Calculated properties

Crystal, Space group, Method, Width of the spectral range with hyperbolic behavior [eV], Chroma, Lightness L*, a*, Colour coordinate b*, Minimum plasma frequency over polarization directions [eV]
Lu₂MgRh, Fm3̄m, r2SCAN+rVV10, 0.00, 9, 64, -2, -9, 4.68
beta-uranium disilicide, -, DFT (r2SCAN), 0.00, 3, 78, 1, 3, 2.70